Computed values

Task: estimate the vdW-DF2 result for NiSi2 in Fm-3m, No. 225.
Answer: mean density of states in a window of roughly ±0.4 eV centred on E_F 0.272 states/eV per atom